Computed values

[r2SCAN] anatase TiO₂ in I4₁/amd, #141, Cu atom occupying a Ti lattice site, net spin moment: 4 μB for charge +1, 3 μB for charge 0 (remark: the same atoms are lower as another defect; from an extrapolated curve; such barriers missed their lab check, and real ones can be far lower): height of the crossing point above the initial-state minimum in the configuration coordinate diagram, electron capture at q = +1 = 0.93 eV, Marcus barrier for conduction-band electron capture by the +1 charge state = 0.87 eV
[HISS] interstitial C atom in the vicinity of the a-SiO₂/a-InGaZnO₄ interface, depth 1.4 Å in amorphous InGaZnO₄ measured from interface 2, bonds to 1 Ga and 2 O in the +2 charge state and to 2 O and 1 Zn in the 0 state (remark: one site in one model; the glass itself may hold the carrier; includes a wider rearrangement of the stack; the defect moves or rebonds away from this site; not converged with the cell's size; the same calculation in HSE06 missed its lab check): defect level (+2/0) above EV of a-InGaZnO₄ = 2.88 eV